DFT results

Crystal  Case  Method  Remark  E_FS − E(DB⁰) − E(HF, gas) [eV]
dangling bond of Si3≡Si• type near the Si(001)/SiO₂ interface (model 3)  0.8 Å into the Si from interface 2, total charge 0, reaction: Si• + HF → Si-F + H  LC-ωPBE  one path at one site in one model; the released atom ends up bonded, not free; the products have a lower arrangement; not checked against measurements  -0.15